DFT results

1. the gas-phase dissociation Rh(hfac) → Rh + hfac, hfac: hexafluoroacetylacetonato: ωB97M-V//ωB97X-D3(BJ) (remark: not checked against measurements; a ground state's spin is unsure; an atom's spin-orbit lowering may be too small) bond dissociation energy at 0 K 3.86 eV
2. nitrogen–palladium neutral-atom pair in isolation, lowest-energy state found, with respect to the isolated atoms: scalar-relativistic MP2 (remark: not checked against measurements) interaction energy (0.15 Å apart) 10556.3 eV, interaction energy (0.2 Å apart) 6191.8 eV, interaction energy (0.25 Å apart) 3873.0 eV, interaction energy (0.3 Å apart) 2526.5 eV, interaction energy (0.35 Å apart) 1719.1 eV, interaction energy (0.4 Å apart) 1217.2 eV
3. second intermediate in the aqueous cleavage of the Hf-O bond of Hf(OH)3-OAl(OH)2(H2O) (a cluster model of doped or mixed HfO2) by HF2⁻, 3 further explicit waters, etchant at 1 mol/L, a path on which the metal first binds the new group; at this point: with the bond whole and a new group other than water on the metal: ωB97M-V/SMD//B3LYP-D4 Hf-O Wiberg bond order (bond to the leaving group) 0.44, intrinsic atomic orbital charge on the central Hf 1.80 e, intrinsic atomic orbital charge on the leaving O -0.88 e
4. silver–tantalum neutral-atom pair in isolation, lowest-energy state found, with respect to the isolated atoms: scalar-relativistic r²SCAN (remark: not checked against measurements) interaction energy (0.4 Å apart) 7708.4 eV, interaction energy (0.45 Å apart) 5326.3 eV, interaction energy (0.5 Å apart) 3755.4 eV, interaction energy (0.6 Å apart) 2016.8 eV, interaction energy (0.7 Å apart) 1150.7 eV, interaction energy (0.8 Å apart) 670.0 eV